Simulation summary

MGGAC run on Cu₄LuYO₈ in No. 82 finished: near-Fermi-level density of states (DOS, window half-width ≈ 0.4 eV) = 0.221 states/eV per atom, spin polarisation of the electronic states near the Fermi level = 98.59 %, largest on-site spin moment = 0.369 μ_B
DFT (r2SCAN) run on Mg₂CaS₃ in No. 71, (010) facet, film 13.5 angstroms in thickness finished: E_surf = 0.44 J m-2